formula; system; functional; total spin magnetic moment of the cell [μB]; maximum site-projected spin moment [μB]
spinel Ni2GeO4; Zn substituting for Ge, 1 in every 4 substituted; DFT (PBEsol); 14; 1.469